Computed values

r2SCAN meta-GGA gives ordered Mg0.5Cd0.5Se (space group P-4m2, tetragonal) a Kurtz–Perry effective second-harmonic generation coefficient dKP of 10.2 pm/V, a d_max for E(2ω) ∥ E(ω) of 13.9 pm/V and a Miller δ of 0.140 pm/V.
r2SCAN meta-GGA predicts that CuAu-ordered Ga0.5Al0.5As has a Kurtz–Perry effective second-harmonic generation coefficient dKP of 47.7 pm/V, a d_max for E(2ω) ∥ E(ω) of 65.1 pm/V and a Miller δ of 0.072 pm/V.
r2SCAN meta-GGA gives CdAlAsSe (space group R3m) a Kurtz–Perry effective second-harmonic generation coefficient dKP of 26.7 pm/V, a d_max for E(2ω) ∥ E(ω) of 41.0 pm/V and a Miller δ of 0.101 pm/V.
r2SCAN meta-GGA gives CsTmSiS4 (space group P212121) a Kurtz–Perry effective second-harmonic generation coefficient dKP of 0.58 pm/V, a d_max for E(2ω) ∥ E(ω) of 0.79 pm/V and a Miller δ of 0.016 pm/V.
r2SCAN meta-GGA gives MgGeSb2 (space group I-42d) a Kurtz–Perry effective second-harmonic generation coefficient dKP of 302 pm/V, a d_max for E(2ω) ∥ E(ω) of 413 pm/V and a Miller δ of 0.174 pm/V.
r2SCAN meta-GGA predicts that La4Ge3S12 (space group R3c, rhombohedral) has a Kurtz–Perry effective second-harmonic generation coefficient dKP of 5.95 pm/V, a d_max for E(2ω) ∥ E(ω) of 9.08 pm/V and a Miller δ of 0.037 pm/V.
r2SCAN meta-GGA gives ordered Sr0.5Ca0.5O2 (space group C2, monoclinic) a Kurtz–Perry effective second-harmonic generation coefficient dKP of 1.57 pm/V, a d_max for E(2ω) ∥ E(ω) of 2.79 pm/V and a Miller δ of 0.161 pm/V.
r2SCAN meta-GGA predicts that TeOF2 (space group P2_1, monoclinic) has a Kurtz–Perry effective second-harmonic generation coefficient dKP of 0.93 pm/V, a d_max for E(2ω) ∥ E(ω) of 1.58 pm/V and a Miller δ of 0.082 pm/V.
r2SCAN meta-GGA predicts that ZnSe (space group R3m, rhombohedral) has a Kurtz–Perry effective second-harmonic generation coefficient dKP of 12.7 pm/V, a d_max for E(2ω) ∥ E(ω) of 25.1 pm/V and a Miller δ of 0.084 pm/V.
r2SCAN meta-GGA gives ordered Mg0.125Zn0.875O (space group P3m1, trigonal) a Kurtz–Perry effective second-harmonic generation coefficient dKP of 7.39 pm/V, a d_max for E(2ω) ∥ E(ω) of 15.7 pm/V and a Miller δ of 0.259 pm/V.
r2SCAN meta-GGA predicts that Ca4Al6O12Te (space group I-43m) has a Kurtz–Perry effective second-harmonic generation coefficient dKP of 0.67 pm/V, a d_max for E(2ω) ∥ E(ω) of 0.92 pm/V, a refractive index n of 1.697 and a Miller δ of 0.101 pm/V.
r2SCAN meta-GGA gives Ga2GeSe (space group I-42d) a Kurtz–Perry effective second-harmonic generation coefficient dKP of 143 pm/V, a d_max for E(2ω) ∥ E(ω) of 196 pm/V and a Miller δ of 0.099 pm/V.
r2SCAN meta-GGA predicts that K2Pb2O3 (space group I213) has a Kurtz–Perry effective second-harmonic generation coefficient dKP of 0.78 pm/V, a d_max for E(2ω) ∥ E(ω) of 1.06 pm/V, a refractive index n of 2.163 and a Miller δ of 0.016 pm/V.
r2SCAN meta-GGA predicts that kaolinite (Al2Si2O5(OH)4) has a Kurtz–Perry effective second-harmonic generation coefficient dKP of 0.39 pm/V, a d_max for E(2ω) ∥ E(ω) of 0.89 pm/V and a Miller δ of 0.124 pm/V.
r2SCAN meta-GGA predicts that ordered Mg0.125Zn0.875Se (space group F-43m, cubic) has a Kurtz–Perry effective second-harmonic generation coefficient dKP of 16.7 pm/V, a d_max for E(2ω) ∥ E(ω) of 22.8 pm/V, a refractive index n of 2.471 and a Miller δ of 0.125 pm/V.
r2SCAN meta-GGA predicts that Cu2BeSiS4 (space group I-42m, tetragonal) has a Kurtz–Perry effective second-harmonic generation coefficient dKP of 4.94 pm/V, a d_max for E(2ω) ∥ E(ω) of 6.75 pm/V and a Miller δ of 0.028 pm/V.
r2SCAN meta-GGA predicts that Ba(OH)2·H2O (space group Pmc2_1, orthorhombic) has a Kurtz–Perry effective second-harmonic generation coefficient dKP of 0.61 pm/V, a d_max for E(2ω) ∥ E(ω) of 0.96 pm/V and a Miller δ of 0.117 pm/V.
r2SCAN meta-GGA predicts that SrLaSbTe (space group R3m, rhombohedral) has a Kurtz–Perry effective second-harmonic generation coefficient dKP of 17.9 pm/V, a d_max for E(2ω) ∥ E(ω) of 26.4 pm/V and a Miller δ of 0.035 pm/V.
r2SCAN meta-GGA gives Ca5Zr3F22 (space group P21212) a Kurtz–Perry effective second-harmonic generation coefficient dKP of 0.01 pm/V, a d_max for E(2ω) ∥ E(ω) of 0.01 pm/V and a Miller δ of 0.002 pm/V.
r2SCAN meta-GGA predicts that Y3GaS6 (space group Cmc21) has a Kurtz–Perry effective second-harmonic generation coefficient dKP of 6.67 pm/V, a d_max for E(2ω) ∥ E(ω) of 9.89 pm/V and a Miller δ of 0.056 pm/V.
r2SCAN meta-GGA predicts that BiGeSbO6 (space group P312, trigonal) has a Kurtz–Perry effective second-harmonic generation coefficient dKP of 0.48 pm/V, a d_max for E(2ω) ∥ E(ω) of 0.69 pm/V and a Miller δ of 0.010 pm/V.
r2SCAN meta-GGA gives ordered Mg0.25Hg0.75S (space group P-43m, cubic) a Kurtz–Perry effective second-harmonic generation coefficient dKP of 38.6 pm/V, a d_max for E(2ω) ∥ E(ω) of 52.8 pm/V, a refractive index n of 2.679 and a Miller δ of 0.164 pm/V.
r2SCAN meta-GGA predicts that Ba8In8O19 (space group Cm, monoclinic) has a Kurtz–Perry effective second-harmonic generation coefficient dKP of 1.54 pm/V, a d_max for E(2ω) ∥ E(ω) of 2.69 pm/V and a Miller δ of 0.040 pm/V.
r2SCAN meta-GGA predicts that MgZnS2 (space group P-4m2) has a Kurtz–Perry effective second-harmonic generation coefficient dKP of 3.49 pm/V, a d_max for E(2ω) ∥ E(ω) of 4.77 pm/V and a Miller δ of 0.079 pm/V.